## Pu2C3-type lanthanum sesquicarbide
DFT-r2SCAN results
states at the Fermi level: 0.46 per eV per atom

## CrCu3Te3S [R3m]
DFT-r2SCAN results
sizes of spin moments (with spin-orbit coupling, Cr): 2.22 μB

## C18H15ClN4O2 [P-1]
r²SCAN+rVV10 results
formation energy: -0.12 eV/atom

## Ba2Cu2ThS5 [C2/m]
DFT-r2SCAN results
distance to the next valence band: 0.01 eV